Calculated properties

When the neutral point defect V_La (site 4 of 5) in trigonal La5YO9 (P3m1) (simulation box of 45 atoms) is calculated with GGA-PBE, the average outward breathing displacement of the defect's nearest neighbours is 0.386 Å and the max. displacement of host atoms is 1.300 Å.